* monoclinic SiO2 (space group P21/c, No. 14), ε_biax = -0.75% in the (100) plane: r2SCAN static dielectric constant ε_0 3.9 [observed: unstrained SiO2 (amorphous, quartz glass): static permittivity = 3.8]
* double perovskite Ba2ScSbO6: r2SCAN static dielectric constant ε_0 20.1 [observed: Ba2ScSbO6 (tetragonal): static permittivity = 24.3 (at 1 MHz)]